Calculated properties

hydroxylated α-cristobalite SiO₂(101) (single silanols, 4.9 OH/nm²), surface O atom (bonded to Si, and to Si of the adsorbate; 0.1 Å above the adsorbate-free surface's top heavy atom) beside the adsorbed product of the step O-SiHCl2* + H2O → O-SiHCl(OH)* + HCl (earlier: SiHCl3 binds at O-H and loses Cl as HCl), coverage 0.61 per nm² by HSE06 ΔSCF on r2SCAN+rVV10 geometries (remark: its lab check passed, but had no case like this; the product may have lower forms) => O 1s binding energy (referenced to the vacuum level of the adsorbate-free surface, calibrated to one measured line) 538.07 eV, O 1s binding energy shift relative to the substrate peak 0.12 eV
hydroxyl-terminated α-Al₂O₃(0001) at a bridging OH coverage of 15.3 nm⁻², surface O atom (bonded to Al, and to Mo of the adsorbate; 0.5 Å above the adsorbate-free surface's top heavy atom) beside the adsorbed product of the step O-MoCl4* + H2O → O-MoCl3(OH)* + HCl (earlier: MoCl5 binds at O-H and loses Cl as HCl), coverage 0.73 per nm² by PBEsol ΔSCF on r2SCAN+rVV10 geometries (remark: its lab check passed, but had no case like this; the product may have lower forms) => O 1s binding energy (referenced to the vacuum level of the adsorbate-free surface, calibrated to one measured line) 535.91 eV, O 1s binding energy shift relative to the substrate peak 1.57 eV
OH-terminated m-HfO₂(1̄11) (terminal OH: 2.3 nm⁻², bridging OH: 2.3 nm⁻²), O atom (in C9H24HfN3O3; bonded to H and O; donating an H bond to O) of the adsorbed product of the step O-Hf(NEtMe)3* + O3 → O-Hf(NEtMe)2(NMeCHMe-OOOH)* (earlier: Hf(NEtMe)4 binds at O-H and loses NEtMe as HNEtMe), coverage 0.76 per nm² by HSE06 ΔSCF on r2SCAN+rVV10 geometries (remark: its lab check passed, but had no case like this; the product may have lower forms; less sure, as electrons probably drifted into a level that the hole pulls down) => O 1s binding energy (referenced to the vacuum level of the adsorbate-free surface, calibrated to one measured line) 539.32 eV, O 1s binding energy shift relative to the substrate peak 4.13 eV